First-principles data

Q: What does transition-state theory on r2SCAN+rVV10 give for Mo on Cu(111)-supported pseudomorphic bilayer Ru (one adatom) (remark: not checked against measurements; the adatom is partly embedded, or the surface buckles under it; probably depends on the cell's size; the slab's magnetism may be an artefact; the added element's arrangement is assumed; the prefactor is assumed, and may be tenfold off)?
A: The Γex per path for adatom exchange with a surface atom at 25 °C is 2.8e-08 s⁻¹, the Γex per path for adatom exchange with a surface atom at 100 °C is 0.00043 s⁻¹, the Γex per path for adatom exchange with a surface atom at 250 °C is 27 s⁻¹ and the Γex per path for adatom exchange with a surface atom at 400 °C is 14000 s⁻¹.